Computed values

the reaction MoCl5* + Si* → MoCl4* + SiCl* on Mo(111); optB88-vdW//rev-vdW-DF2 (remark: this method puts whole depositions too far uphill); ΔE_rxn (species adsorbed separately): 0.54 eV
a-HfO₂ slab with 6.7 surface OH per nm², reaction O-H* + MoO2Cl2 → O-MoO2Cl* + HCl at a full inhibitor layer of trimethoxy(propyl)silane (bound by Si(nPr)(OMe)3 + H* → SiC5H13O2* + CH4O; 2.5 per nm²), less one molecule per cell,, 1.19 nm² cell; r2SCAN+rVV10 (remark: not checked against measurements; one patch of a glass that a learned potential made; the separated products may be too high); reaction energy from the separated reactants to the separated products: -0.62 eV
reaction Ru(C2H5)Cp(CO)2* → RuCp(CO)2* + C2H5* on Ru(0001); optB88-vdW//rev-vdW-DF2 (remark: this method puts whole depositions too far uphill); ΔE_rxn (species adsorbed separately): -1.01 eV